Calculated properties

rev-vdW-DF2 run on bare h-La2O3(0001), band of the symmetric N-C stretch of CH3 bonded to N (one mode per cell) at the reacting site after the step SiMe3(NMe2) → SiMe3* + NMe2*, in-plane cell area of 1.2 nm² (remark: the product may have lower forms) finished: mean bond distance of the stretching bonds = 1.455 Å
r2SCAN+rVV10 run on α-cristobalite SiO2(101) with a single-silanol density of 4.9 nm⁻², band of the free O-H stretch of hydrogen-bonded OH2 bonded to Mg (one mode per cell) at the reacting site before the step Mg-O-H* + HfCl4 → Mg-O-HfCl3* + HCl (earlier: MgCp2 binds at O-H and loses Cp as CpH, then H2O replaces the grafted group's Cp with OH, releasing CpH), in-plane cell area of 1.6 nm² (remark: other bonds also changed, which the equation doesn't show) finished: mean bond distance of the stretching bonds = 0.961 Å, Cartesian interatomic force constant along the bond = 49.8 eV/Å²
r2SCAN+rVV10 run on amorphous InGaZnO4 surface with 6.9 OH groups per nm², band of the symmetric Si-Cl stretch of Cl bonded to Si (mixed with the skeletal bend at Si bonded to two Cl, O and Si; the 3rd highest in wavenumber of 3 such; one mode per cell) at the reacting site before the step O-Si(SiCl3)Cl2* + H2O → O-Si(SiCl3)Cl(OH)* + HCl (earlier: Si2Cl6 binds at O-H and loses Cl as HCl; SiCl3 = trichlorosilyl), in-plane cell area of 1.2 nm² (remark: one small patch, and a learned potential made the glass) finished: mean bond distance of the stretching bonds = 2.054 Å, Cartesian interatomic force constant along the bond = 14.1 eV/Å², assigned motion's contribution to the vibrational band = 39 %
rev-vdW-DF2 run on saturated AlN(10-10) with one Al–OH bond per topmost Al and one N–H bond per topmost N, band of the antisymmetric Al-N stretch of NH bonded to three Al (one mode per cell) at the reacting site after the step O-H* + HfCl4 → O-HfCl3* + HCl, in-plane cell area of 0.9 nm² (remark: the product may have lower forms) finished: mean bond distance of the stretching bonds = 1.884 Å
PBEsol run on β-Si3N4(0001) with NH2 and NH coverages of 6.0 and 6.0 nm⁻², band of the symmetric C-H stretch of CH3 bonded to C (one mode per cell) at the reacting site after the step N-H* + Si(nPr)(OMe)3 → N-Si(nPr)(OMe)2* + MeOH, in-plane cell area of 1.5 nm² (remark: the product may have lower forms) finished: mean bond distance of the stretching bonds = 1.105 Å
r2SCAN+rVV10 run on Rh(111) (clean), band of the symmetric N-H stretch of NH2 bonded to N and Rh (one mode per cell) at the reacting site after the step N2H4 → NHNH2* + H* (N2H4 dissociates at a bond to H), in-plane cell area of 1.0 nm² (remark: the product may have lower forms) finished: mean bond distance of the stretching bonds = 1.020 Å, Cartesian interatomic force constant along the bond = 38.6 eV/Å²
PBEsol run on Ru(0001) (clean), band of the antisymmetric N-C stretch of CH3 bonded to N (mixed with the rock of CH3 bonded to N; one mode per cell) at the reacting site before the step NMe2* + H* → HNMe2 (earlier: HNMe2 dissociates at a bond to H), in-plane cell area of 1.0 nm² finished: mean bond distance of the stretching bonds = 1.457 Å
rev-vdW-DF2 run on bare Mo(110), band of the antisymmetric C-H stretch of CH2 bonded to C and three Mo (one mode per cell) at the reacting site after the step ZnEt2 → ZnEt* + Et*, 1.1 nm² cell (remark: the product may have lower forms) finished: mean bond distance of the stretching bonds = 1.136 Å